Calculated properties

Compound & Case & Functional & Remark & Result \\
\hline
(111) face of bare gold & ordered monolayer of the alkyne C12H5F17 (R-C≡CH → RCC* + ½ H2, R = 1H,1H,2H,2H-perfluorodecyl), molecules packed at 2.75 per nm², 1 to a cell & optB88-vdW on rev-vdW-DF2 geometries & not checked against measurements; noisy by about 0.05 eV; without the herringbone reconstruction & bare-substrate work function 5.49 eV \\
saturated GaN(10$\bar{1}$0) with one Ga–NH$_2$ bond per topmost Ga and one N–H bond per topmost N & band of the wag of NH2 bonded to Ga (mixed with the rock of NH2 bonded to Ga; the higher in wavenumber of 2 such; one mode per cell) at the reacting site after the step N-H* + HfCl4 → N-HfCl3* + HCl, lateral cell size 1.0 nm² & rev-vdW-DF2 & the product may have lower forms & vibrational frequency in the harmonic approximation 741 cm^-1 \\
thermal ALD of TiSi2 on Si/Ti-terminated C54-TiSi2(131) (axes a < b < c) from Ti(CH3)2Cp2, then SiCl4, then H2 & doses: 10 Pa for 2 s then 100 Pa for 10 s then 100 Pa for 10 s, with 5 s purges & a mean-field microkinetic model on optB88-vdW//rev-vdW-DF2 (worse than guessing on published processes) & this model missed its lab check; the model has no sink for the precursor's carbon, so any that stays limits growth; no growth of TiSi2, with solid C favoured; that may be false, as this functional puts deposition too far uphill & net GPC (Si, 100 °C) 0.00 atoms/nm²; net GPC (Ti, 100 °C) 0.00 atoms/nm²; net GPC (Si, 200 °C) 0.00 atoms/nm²; net GPC (Ti, 200 °C) 0.00 atoms/nm² \\
amorphous In-Ga-Zn oxide (In:Ga:Zn = 1:3:6) & O atom (neighbours Ga at 1.87 Å (which has 3 O), Zn at 1.88 Å (3 O), Zn at 2.10 Å (4 O), Zn at 2.23 Å (4 O); 4.03 Å from the defect) at an O vacancy holding one H (charge 0; as H on metal; the missing O was bonded to 2 Ga and 2 Zn; nearest metals Zn at 2.0 Å, Zn at 2.1 Å, Ga at 2.1 Å, Ga at 2.3 Å and Zn at 3.1 Å) & LAK on r2SCAN geometries & a learned potential made the glass; this form is never the stable one in HSE06 & spin-up minus spin-down s-electron count in the atomic PAW sphere 0.005 electrons; p component of the local spin magnetization in the PAW sphere 0.068 electrons \\